Computed values

formula; space group; theory; result
YScRh2Te2; P-4m2; r²SCAN+rVV10; "D_calc 7.64 g cm⁻³; signed distance to the hull of all other phases (positive above) 15 meV per atom; E_coh 5.41 eV atom⁻¹"
CsSc2Se3; P-3m1; DFT-r2SCAN; "D_calc 4.89 g cm⁻³; signed distance to the hull of all other phases (positive above) 10 meV per atom; E_coh 4.55 eV atom⁻¹; DOS(EF) 0.35 per eV per atom"
BaHf15O31; P1; DFT-r2SCAN; "D_calc 9.72 g cm⁻³; signed distance to the hull of all other phases (positive above) 91 meV per atom; E_coh 7.64 eV atom⁻¹"
F7HfY; P2_1; DFT-r2SCAN; "D_calc 4.81 g cm⁻³; signed distance to the hull of all other phases (positive above) 14 meV per atom; E_coh 6.09 eV atom⁻¹"